CaY₂Au₆ (I4/mmm, no. 139) | r²SCAN | spin polarization of the current (negative for minority spin) 0.00 % | lowest plasma frequency ω_p along any direction 3.67 eV | largest principal value of the plasma frequency tensor 4.37 eV | product of bulk resistivity and electron mean free path 19.8 10⁻¹⁶ Ω m² | minimum ρλ over the transport axes 17.5 10⁻¹⁶ Ω m² | resistivity × electron MFP, worst axis 26.8 10⁻¹⁶ Ω m²
ReMnB₂ (Pmc2₁, no. 26) | r²SCAN | spin polarization of the current (negative for minority spin) 0.00 % | lowest plasma frequency ω_p along any direction 3.11 eV | largest principal value of the plasma frequency tensor 3.38 eV | product of bulk resistivity and electron mean free path 16.8 10⁻¹⁶ Ω m² | minimum ρλ over the transport axes 14.7 10⁻¹⁶ Ω m² | resistivity × electron MFP, worst axis 19.1 10⁻¹⁶ Ω m²
Ag3Sn (I4/mmm) | r2SCAN+rVV10 | spin polarization of the current (negative for minority spin) 0.00 % | square root of the Fermi-surface average of v_F² 10.74 10⁵ m/s | lowest plasma frequency ω_p along any direction 6.54 eV | product of bulk resistivity and electron mean free path 11.3 10⁻¹⁶ Ω m² | minimum ρλ over the transport axes 10.8 10⁻¹⁶ Ω m² | resistivity × electron MFP, worst axis 12.7 10⁻¹⁶ Ω m²
AgAuHg (P3m1, no. 156) | r2SCAN+rVV10 | spin polarization of the current (negative for minority spin) 0.00 % | square root of the Fermi-surface average of v_F² 13.17 10⁵ m/s | lowest plasma frequency ω_p along any direction 7.56 eV | product of bulk resistivity and electron mean free path 11.4 10⁻¹⁶ Ω m² | minimum ρλ over the transport axes 11.3 10⁻¹⁶ Ω m² | resistivity × electron MFP, worst axis 11.6 10⁻¹⁶ Ω m²